Simulation summary

According to r2SCAN+rVV10, the Al(111)/w-Al$_{0.67}$Sc$_{0.33}$N(0001)/Al(111) capacitor in short circuit (8 cation planes thick, ordered alloy with zigzag chains of the rarer cation, fcc Al strained to fit the film, abrupt single-domain model, with 1/3 F added for each outermost cation at its top interface, polarized away from the top interface) (remark: not checked against measurements; an electrode reconstructed; an electrode reconstructed in the reference capacitor; includes any change in the interface's reconstruction) has an energy change from the stoichiometric interface (relative to F2 at 0 K, uncorrected) of -4.15 eV per F added.